Q: What does DFT (r2SCAN) give for Ba6Ga5 in Immm?
A: The states at the Fermi level is 0.39 per eV per atom.

Q: What does DFT (r2SCAN) give for CuIr2Ge in Fm-3m, No. 225?
A: The states at the Fermi level is 0.30 per eV per atom.

Q: What does DFT (r2SCAN) give for Y8As3PSe4 in R-3m?
A: The states at the Fermi level is 0.36 per eV per atom.

Q: What does DFT (r2SCAN) give for Pa3B2C4 in Immm, No. 71?
A: The states at the Fermi level is 0.41 per eV per atom.

Task: estimate the DFT (r2SCAN) result for Ga8Pd2Rh in C2/m, No. 12.
Answer: states at the Fermi level 0.32 per eV per atom

Task: estimate the DFT (r2SCAN) result for PdPrSi in P21/c, No. 14.
Answer: states at the Fermi level 0.39 per eV per atom

Task: estimate the DFT (r2SCAN) result for AlTiAu2 in P4/mmm, No. 123.
Answer: states at the Fermi level 0.47 per eV per atom

Q: What does DFT (r2SCAN) give for InAgZr2 in I4/mmm, No. 139?
A: The states at the Fermi level is 0.62 per eV per atom.

Q: What does DFT (r2SCAN) give for Pt6MnLa2B in R-3m, No. 166?
A: The states at the Fermi level is 0.36 per eV per atom.

Task: estimate the DFT (r2SCAN) result for AuWTi2 in P4/mmm, No. 123.
Answer: states at the Fermi level 0.80 per eV per atom

Task: estimate the DFT (r2SCAN) result for InMg4Y5 in P4/mmm, No. 123.
Answer: states at the Fermi level 0.86 per eV per atom

Task: estimate the DFT (r2SCAN) result for Cd2Cu9Ca in P4/mbm, No. 127.
Answer: states at the Fermi level 0.37 per eV per atom

Task: estimate the DFT (r2SCAN) result for Sc8CSe4S3 in R-3m, No. 166.
Answer: states at the Fermi level 0.38 per eV per atom

Q: What does r2SCAN+rVV10 give for AlY4Se2 in Cmcm, No. 63?
A: The states at the Fermi level is 0.64 per eV per atom.

Task: estimate the DFT (r2SCAN) result for PtPd3V in Cmcm, No. 63.
Answer: states at the Fermi level 0.86 per eV per atom

Q: What does r2SCAN+rVV10 give for Bi3SnIn2 in P21/m, No. 11?
A: The states at the Fermi level is 0.48 per eV per atom.

Task: estimate the DFT (r2SCAN) result for Au7Mg12Sr2 in P-6, No. 174.
Answer: states at the Fermi level 0.43 per eV per atom

Task: estimate the DFT (r2SCAN) result for Pd2Ni2Ti3As4 in Pm, No. 6.
Answer: states at the Fermi level 0.17 per eV per atom

Task: estimate the DFT (r2SCAN) result for AuPt5V4 in P4/mmm, No. 123.
Answer: states at the Fermi level 0.62 per eV per atom

Task: estimate the DFT (r2SCAN) result for Ga2Pd2YBa in P-3m1, No. 164.
Answer: states at the Fermi level 0.71 per eV per atom

Q: What does DFT (r2SCAN) give for CrFe4Al3 in P4/mmm?
A: The states at the Fermi level is 0.61 per eV per atom.

Q: What does r2SCAN+rVV10 give for Ba5Au2O2 in C2/m?
A: The states at the Fermi level is 0.48 per eV per atom.

Task: estimate the r2SCAN+rVV10 result for BaFeC in P4/nmm.
Answer: states at the Fermi level 0.62 per eV per atom

Task: estimate the DFT (r2SCAN) result for Ir2Ca3Ge2 in Pbcm, No. 57.
Answer: states at the Fermi level 0.32 per eV per atom

Task: estimate the DFT (r2SCAN) result for CoYC in P42/mmc, No. 131.
Answer: states at the Fermi level 0.24 per eV per atom

Q: What does DFT (r2SCAN) give for CdHg4MgLi2 in R-3m, No. 166?
A: The states at the Fermi level is 0.25 per eV per atom.

Task: estimate the DFT (r2SCAN) result for RhNiSc2 in P4/mmm, No. 123.
Answer: states at the Fermi level 0.54 per eV per atom

Task: estimate the DFT (r2SCAN) result for NiMn2N in P63/mmc, No. 194.
Answer: states at the Fermi level 0.49 per eV per atom

Q: What does DFT (r2SCAN) give for Mg14CuZn in P-6m2?
A: The states at the Fermi level is 0.35 per eV per atom.

Q: What does DFT (r2SCAN) give for GaIrGe2 in Cmcm, No. 63?
A: The states at the Fermi level is 0.19 per eV per atom.

Task: estimate the r2SCAN+rVV10 result for Y4GeSbTe2 in P2/m, No. 10.
Answer: states at the Fermi level 0.25 per eV per atom

Task: estimate the DFT (r2SCAN) result for AlFe5 in C2/m, No. 12.
Answer: states at the Fermi level 0.49 per eV per atom